According to DFT-r2SCAN, the (101) surface of Na2TiGeO5 (space group P4/nmm) (remark: may be polar) has a surface energy per unit area of 1.2 J/m2. At the DFT-r2SCAN level, a (001) slab of MgMnTiO4 (space group Imma) shows a surface energy per unit area of 0.9 J/m2. According to r2SCAN+rVV10, a (102) slab of SbSeBr (space group Pnma) has a surface energy per unit area of 0.2 J/m2. According to r2SCAN+rVV10, a (230) slab of ordered HgSe0.25S0.75 (space group Pmn21) (remark: perhaps lowered by a distortion) has a surface energy per unit area of 0.3 J/m2. According to DFT-r2SCAN, a (111) slab of LaIr2Ge2 (space group P4/nmm) has a surface energy per unit area of 1.4 J/m2. According to r2SCAN+rVV10, a (110) slab of MgCd2ZnSe4 (space group I-4) has a surface energy per unit area of 0.5 J/m2. At the DFT-r2SCAN level, the (11-21) surface of C14 TiZn2 (space group P63/mmc) shows a surface energy per unit area of 1.8 J/m2. According to DFT-r2SCAN, a (221) slab of L12 Ni3Cu has a surface energy per unit area of 2.2 J/m2. According to DFT-r2SCAN, a (331) slab of Tb4CoAg (space group F-43m) (no spin) has a surface energy per unit area of 1.1 J/m2. According to DFT-r2SCAN, a (107) slab of SrCdBi2 (space group I4/mmm) has a surface energy per unit area of 0.5 J/m2. At the DFT-r2SCAN level, the (121) surface of Be2SnSiP4 (space group I-4) shows a surface energy per unit area of 1.1 J/m2. According to DFT-r2SCAN, a (01-18) slab of Y2Ni2Se (space group R-3m) has a surface energy per unit area of 1.2 J/m2. According to DFT-r2SCAN, a (001) slab of ErNi2Ge2 (space group I4/mmm) (no spin) has a surface energy per unit area of 1.5 J/m2. At the DFT-r2SCAN level, a (010) slab of CaGeSe2 (space group Pm) shows a surface energy per unit area of 0.5 J/m2. At the DFT-r2SCAN level, a (10-15) slab of CdWN2 (space group P63/mmc) shows a surface energy per unit area of 1.2 J/m2. According to DFT-r2SCAN, a (101) slab of Bi2MgO5 (space group Pbca) has a surface energy per unit area of 0.8 J/m2. At the r2SCAN+rVV10 level, a (02-21) slab of Hf2AuAl3 (space group R-3m) shows a surface energy per unit area of 2.0 J/m2. At the DFT-r2SCAN level, a (0001) slab of gamma-In2Se3 (remark: may be polar) shows a surface energy per unit area of 0.3 J/m2. According to DFT-PBEsol, a (001) slab of ordered PdIn0.5Al0.5 (space group P4/mmm) has a surface energy per unit area of 1.4 J/m2. At the DFT-r2SCAN level, a (10-11) slab of Zr2CSb (space group P63/mmc) shows a surface energy per unit area of 1.5 J/m2. At the DFT-r2SCAN level, a (010) slab of RbNbTeO6 (space group Imma) shows a surface energy per unit area of 1.0 J/m2. According to DFT-r2SCAN, a (301) slab of MoNi8 (space group I4/mmm) has a surface energy per unit area of 2.3 J/m2. According to DFT-r2SCAN, the (132) surface of Zr6ZnIn5 (space group Cmmm) has a surface energy per unit area of 1.4 J/m2. At the DFT-r2SCAN level, the (021) surface of Y3CoO6 (space group Cmc21) shows a surface energy per unit area of 1.2 J/m2. According to r2SCAN+rVV10, the (211) surface of Pa2Os (space group I4/mcm) has a surface energy per unit area of 1.9 J/m2. At the DFT-r2SCAN level, a (211) slab of DyMnFe (space group Imma) shows a surface energy per unit area of 1.4 J/m2. According to DFT-r2SCAN, a (111) slab of Ce2Zr2O7 pyrochlore (remark: may be polar) has a surface energy per unit area of 1.2 J/m2. At the DFT-r2SCAN level, a (10-10) slab of SrCo2Ga3 (space group P6/mmm) shows a surface energy per unit area of 1.0 J/m2. According to DFT-r2SCAN, a (0001) slab of D019 MoIr3 has a surface energy per unit area of 2.7 J/m2. According to DFT-r2SCAN, a (100) slab of Ti3NbC (space group C2/m) has a surface energy per unit area of 2.1 J/m2. At the r2SCAN+rVV10 level, a (001) slab of Rb2Zn3SiP4 (space group Ibam) shows a surface energy per unit area of 0.4 J/m2. According to r2SCAN+rVV10, a (105) slab of NaPb4S5 (space group Immm) has a surface energy per unit area of 0.4 J/m2.